DFT results

HfTi2SiC4 [No. 156] / optB88-vdW (remark: doubtful: it includes the strain energy of another functional's geometry) / E_form -0.32 eV/atom